Calculated properties

We ran scalar-relativistic CCSD(T) on an isolated system of one neutral vanadium atom and one neutral cesium atom (lowest state found, referenced to the free atoms) (remark: not checked against measurements) and found that its two-body interaction energy at 0.4 Å separation is 3815.9 eV, its two-body interaction energy at 0.45 Å separation is 2769.4 eV, its two-body interaction energy at 0.5 Å separation is 2018.7 eV, its two-body interaction energy at 0.6 Å separation is 1102.1 eV, its two-body interaction energy at 0.7 Å separation is 651.5 eV and its two-body interaction energy at 0.8 Å separation is 412.5 eV.

When an isolated system of one neutral platinum atom and one neutral bismuth atom (lowest state found, referenced to the free atoms) is calculated with scalar-relativistic r²SCAN (remark: not checked against measurements; lacks spin-orbit coupling, which matters here), the two-body interaction energy at 2 Å separation is 0.320 eV, the two-body interaction energy at 2.2 Å separation is -2.423 eV and the two-body interaction energy at 2.4 Å separation is -3.043 eV.

When an isolated pair of neutral He and Cu atoms (lowest electronic state found, relative to the separate atoms) is calculated with scalar-relativistic Hartree-Fock (remark: not checked against measurements), the two-body interaction energy at 0.6 Å separation is 70.57 eV, the two-body interaction energy at 0.7 Å separation is 42.39 eV, the two-body interaction energy at 0.8 Å separation is 25.74 eV, the two-body interaction energy at 0.9 Å separation is 15.74 eV, the two-body interaction energy at 1 Å separation is 9.766 eV and the two-body interaction energy at 1.1 Å separation is 6.212 eV.

When an isolated pair of neutral Se and Sb atoms (lowest electronic state found, relative to the separate atoms) is calculated with scalar-relativistic MP2 (remark: not checked against measurements), the two-body interaction energy at 2.2 Å separation is -2.423 eV.

When an isolated system of one neutral vanadium atom and one neutral silver atom (lowest state found, referenced to the free atoms) is calculated with scalar-relativistic CCSD(T) (remark: not checked against measurements; less sure, as one determinant describes the pair poorly), the two-body interaction energy at 1.8 Å separation is 3.264 eV and the two-body interaction energy at 2 Å separation is 0.529 eV.

When an isolated system of one neutral beryllium atom and one neutral vanadium atom (lowest state found, referenced to the free atoms) is calculated with scalar-relativistic PBE0 (remark: not checked against measurements), the two-body interaction energy at 0.3 Å separation is 886.7 eV, the two-body interaction energy at 0.35 Å separation is 607.9 eV, the two-body interaction energy at 0.4 Å separation is 432.7 eV, the two-body interaction energy at 0.45 Å separation is 318.8 eV, the two-body interaction energy at 0.5 Å separation is 241.4 eV and the two-body interaction energy at 0.6 Å separation is 144.3 eV.

When an isolated system of one neutral beryllium atom and one neutral arsenic atom (lowest state found, referenced to the free atoms) is calculated with scalar-relativistic PBE0 (remark: not checked against measurements), the two-body interaction energy at 0.8 Å separation is 65.05 eV, the two-body interaction energy at 0.9 Å separation is 42.68 eV, the two-body interaction energy at 1 Å separation is 28.67 eV, the two-body interaction energy at 1.1 Å separation is 19.26 eV, the two-body interaction energy at 1.2 Å separation is 12.68 eV and the two-body interaction energy at 1.3 Å separation is 8.105 eV.

We ran scalar-relativistic Hartree-Fock on an isolated system of one neutral boron atom and one neutral fluorine atom (lowest state found, referenced to the free atoms) (remark: not checked against measurements) and found that its two-body interaction energy at 0.6 Å separation is 71.28 eV, its two-body interaction energy at 0.7 Å separation is 33.04 eV, its two-body interaction energy at 0.8 Å separation is 12.82 eV, its two-body interaction energy at 0.9 Å separation is 2.376 eV, its two-body interaction energy at 1 Å separation is -2.788 eV and its two-body interaction energy at 1.1 Å separation is -5.102 eV.